Calculated properties

HSE06 hybrid DFT predicts that Ag on Ga's site in wurtzite GaN (P63mc) (net spin 2 μB at charge 0 and 1 μB at charge -1) (remark: such values missed their lab check) has a relaxation energy in charge state 0, from the equilibrium geometry of charge state -1 of 0.39 eV, a S<sub>HR</sub> in charge state 0, from the geometry of charge state -1 of 8.9, an effective phonon frequency ħΩ for charge state 0 in the 0/-1 configuration coordinate diagram of 34 meV, a relaxation energy in charge state -1, from the equilibrium geometry of charge state 0 of 0.41 eV, a S<sub>HR</sub> in charge state -1, from the geometry of charge state 0 of 9.1 and an effective phonon frequency ħΩ for charge state -1 in the 0/-1 configuration coordinate diagram of 36 meV.

harmonic transition-state theory on r²SCAN+rVV10//rev-vdW-DF2 gives the reaction HBr* → Br* + H* on Mo/N-terminated β-Mo2N(001) (remark: the same calculation in rev-vdW-DF2 missed its lab check on barriers; the saddle is mainly another motion than the bond's breaking) a decadic logarithm of the forward rate coefficient in s⁻¹ at 200 °C of 12.6, a decadic logarithm of the forward rate coefficient in s⁻¹ at 300 °C of 12.6, a decadic logarithm of the forward rate coefficient in s⁻¹ at 400 °C of 12.6, a lg(k<sub>rev</sub>/s⁻¹) at 300 °C, site-normalised, unit coverages of -7.9 and a log10 γ at 300 °C, γ = reaction probability per gas-surface collision of 0.0.

r2SCAN meta-GGA predicts that vacant O site near the boundary between non-crystalline SiO<sub>2</sub> and non-crystalline InGaZnO<sub>4</sub> (site in the amorphous InGaZnO<sub>4</sub> film, 6.3 Å off interface 2, bonds to 2 indium and 2 zinc) (remark: one site in one model; shallow levels aren't counted; a lower structure may be missing) has a stable charge state across the a-InGaZnO<sub>4</sub> band gap of 2 e.

transition-state theory on r²SCAN+rVV10 (no better than guessing on published processes) predicts that the initial uptake of RuO4 after the inhibitor butanethiol (100 Pa; a full layer wherever it stays) on bare TiN(100) compared with a-Si<sub>3</sub>N<sub>4</sub> terminated by 4.3 NH<sub>2</sub> and 4.3 NH groups per nm² (precursor supplied at 10 Pa) (remark: this method missed its lab check on sticking probabilities; first steps on ideal surfaces, not a film's selectivity; one patch of a glass that a learned potential made; the limits are for a further step that takes 1 s or no time; the slab has a lower form; this approach missed its lab check on selectivity; uptake on TiN(100) is rough) has a lower bound of log10 of the TiN(100)-to-Si<sub>3</sub>N<sub>4</sub> uptake-rate ratio at 150 °C of -4.1, a lower bound of log10 of the TiN(100)-to-Si<sub>3</sub>N<sub>4</sub> uptake-rate ratio at 250 °C of -3.1, a lower bound of log10 of the TiN(100)-to-Si<sub>3</sub>N<sub>4</sub> uptake-rate ratio at 350 °C of -2.5, an upper limit of the common logarithm of the ratio of the uptake rate on the (100) surface of TiN to that on Si<sub>3</sub>N<sub>4</sub> at 150 °C of -1.1, an upper limit of the common logarithm of the ratio of the uptake rate on the (100) surface of TiN to that on Si<sub>3</sub>N<sub>4</sub> at 250 °C of -0.8 and an upper limit of the common logarithm of the ratio of the uptake rate on the (100) surface of TiN to that on Si<sub>3</sub>N<sub>4</sub> at 350 °C of -0.5.

ωB97M-V without VV10//ωB97X-D3(BJ) predicts that gaseous Pt(OAc)2 (name: bis(acetato)platinum) has a dipole moment of 0.00 D.

r²SCAN on r²SCAN+rVV10 geometries gives a C atom (bonded to 3 F and C; one of 2 alike) of intact adsorbed hexafluoroacetylacetone (enol) on (2×2) phase of fcc-site O on Ir(111) at 1/4 ML coverage (surface coverage 0.98 nm⁻²) (remark: a bond of the surface opens) a ground-state q<sub>Bader</sub>(C) of 1.88 e, a Bader charge of C with the core hole (hole charge included) of 0.92 e, a core-hole-induced increase in the adsorbate's Bader electron count (overestimates CT) of 0.60 and a full span of initial-state C 1s XPS shifts within the set of like atoms (highest − lowest) of 0.15 eV.

HSE06 hybrid DFT gives the Pt<sub>Si</sub> defect in beta-Si<sub>3</sub>N<sub>4</sub> a photoluminescence linewidth at 300 K for recombination of a valence-band hole with the defect in charge state -2 of 0.64 eV.

HSE06 hybrid DFT gives Ag on Ga's site in beta-Ga2O3 (C2/m) (on the Ga site with 6 O neighbours at a mean 2.00 Å, net spin 0 μB at charge +2 and 1 μB at charge +1) (remark: the host also self-traps holes; such barriers missed their lab check, and real ones can be far lower) a ΔE<sub>b</sub> for hole capture, q = +1 (classical, from potential energy curves along the configuration coordinate) of 0.09 eV and a hole capture barrier from Marcus theory (initial charge state +1) of 0.09 eV.